| Crystal | Symmetry | Case | Method | Remark | Result |
|---|---|---|---|---|---|
| Sr2PdNi3As4 | P-4m2 | neutral Ni vacancy (4-fold site), 30-atom cell, from the pure elements | BEEF-vdW | doubtful: it includes the strain energy of another functional's geometry | E_f 0.39 eV |
| V5Cr3(1 1 0) surface | P4/mmm, no. 123 | 8.2 Å slab | r2SCAN meta-GGA | - | DOS within ~0.2 eV of EF 1.025 states/eV per atom |
| IrCu2 | P-3m1 | - | PET-OMat-S (machine-learned potential) | - | elastic constant C44 60.95 GPa; νH 0.320; polycrystalline longitudinal sound velocity 4.797 km/s; aggregate shear-wave velocity VS 2.469 km/s; elastic-constant Debye temperature TD 350.2 K |
| Cr6AlP | Pm-3 | Fe substituting for Cr, 1 in 24 | r²SCAN+rVV10 | - | DOS within ~0.4 eV of EF 0.705 states/eV per atom |
| ordered In0.75Ga0.25Te0.375Se0.375S0.25 | Cm, no. 8 | - | PBE0-1/3 | - | calculated energy gap 1.85 eV |
| RuRh5Pd2 | I4/mmm, no. 139 | neutral ruthenium vacancy, 32-atom supercell, elemental reference states | r2SCAN meta-GGA | - | E_f 1.71 eV |
| MgZrIrAl | F-43m, no. 216 | - | DFT (PBEsol) | - | E_f -0.65 eV per atom |
| Y2ZnGa3(11-20) surface | P3m1, no. 156 | 8.7 Å slab | WC | - | vacuum work function 3.80 eV |